Simulation summary

[PBEsol] SrPbTi2O6 (I-42m, No. 121) (remark: doubtful: the cell and its end members may not have kept one structure): energy of mixing from SrTiO3 and PbTiO3 in the I4/mcm structure = -0.729 meV/atom